Computed values

When the reaction OH* + PhPO3H2 → C6H6O3P* + H2O (PhPO3H2 = phenylphosphonic acid) on SiOCH model surface of methylated a-SiO2 (2.8 Si-CH3/nm², 1.4 OH/nm²) (cell footprint 1.45 nm², gas pressure set to 10 Pa) is calculated with transition-state theory on optB88-vdW//r2SCAN+rVV10 (remark: not checked against measurements; one patch of a glass that a learned potential made; the slab may have a lower form), the Ea for desorption of the gaseous product (Arrhenius, 250 °C) is 0.39 eV and the log10 of the rate coefficient for desorption of the gaseous product in s⁻¹ at 250 °C is 11.4.
When the reaction O-H* + Mo(NtBu)2(NMe2)2 → O-Mo(NtBu)2(NMe2)* + HNMe2 (Mo(NtBu)2(NMe2)2 = bis(tert-butylimido)bis(dimethylamido)molybdenum) on amorphous HfO2 with 6.7×10¹⁴ OH/cm² (cell footprint 2.39 nm², gas pressure set to 10 Pa) is calculated with transition-state theory on ωB97M-V//r2SCAN+rVV10 (remark: not checked against measurements; one patch of a glass that a learned potential made), the Ea for desorption of the gaseous product (Arrhenius, 250 °C) is 0.93 eV and the log10 of the rate coefficient for desorption of the gaseous product in s⁻¹ at 250 °C is 11.0.
When the reaction N-H* + Y(MeCp)3 → N-Y(MeCp)2* + MeCpH (Y(MeCp)3 = tris(methylcyclopentadienyl)yttrium) on amorphous Si3N4 film surface with NH2 and NH site densities of 4.3 and 4.3 nm⁻², respectively (cell footprint 1.16 nm², gas pressure set to 10 Pa) is calculated with transition-state theory on rev-vdW-DF2//r2SCAN+rVV10 (remark: not checked against measurements; its edge-sharing tetrahedra may be unusually reactive; one patch of a glass that a learned potential made; the reference surface relaxed to a lower form; the slab has a lower form), the Ea for desorption of the gaseous product (Arrhenius, 250 °C) is 0.67 eV and the log10 of the rate coefficient for desorption of the gaseous product in s⁻¹ at 250 °C is 10.7.
We ran transition-state theory on r2SCAN+rVV10 on the reaction Mo(C6H6)2 → Mo(C6H6)* + C6H6 on TiN(111), with a full layer of O in the places of the next N, and H on one O in three (0.93 nm² cell, gas at 10 Pa) (remark: not checked against measurements; a structure isn't fully relaxed) and found that its Ea for desorption of the gaseous product (Arrhenius, 250 °C) is 0.35 eV, its log₁₀ of the Arrhenius prefactor for desorption of the gaseous reaction product, in s⁻¹, at 250 °C is 15.8 and its log10 of the rate coefficient for desorption of the gaseous product in s⁻¹ at 250 °C is 12.4.
We ran transition-state theory on HSE06-D3(BJ)//r2SCAN+rVV10 on the reaction [C4H9O3P]H* + Ru(EtCp)2 → [C4H9O3P]Ru(EtCp)* + EtCpH (Ru(EtCp)2 = bis(ethylcyclopentadienyl)ruthenium) at a full inhibitor layer of butylphosphonic acid (bound by BuPO3H2 → PC4H10O3* + H*; 2.8 per nm²) on wurtzite CoO(0001) with 5.7 bridging OH per nm² (a model of cobalt's native oxide) (1.40 nm² cell, gas at 10 Pa) (remark: not checked against measurements; the separated products may be too high; with estimated vibrations) and found that its Ea for desorption of the gaseous product (Arrhenius, 250 °C) is 1.33 eV and its log10 of the rate coefficient for desorption of the gaseous product in s⁻¹ at 250 °C is 6.2.
We ran transition-state theory on HSE06-D3(BJ)//r2SCAN+rVV10 on the reaction O-H* + MoO2(acac)2 → O-MoO2(acac)* + Hacac (MoO2(acac)2 = bis(acetylacetonato)dioxomolybdenum) at a full inhibitor layer of bis(dimethylamino)dimethylsilane (bound by SiMe2(NMe2)2 + H* → SiC4H12N* + C2H7N; 1.8 per nm²), less one molecule per cell, on amorphous Al2O3 with 7.2×10¹⁴ OH/cm² (cell footprint 1.11 nm², gas pressure set to 10 Pa) (remark: not checked against measurements; one patch of a glass that a learned potential made; the slab has a lower form; with estimated vibrations) and found that its Ea for desorption of the gaseous product (Arrhenius, 250 °C) is 0.62 eV and its log10 of the rate coefficient for desorption of the gaseous product in s⁻¹ at 250 °C is 12.0.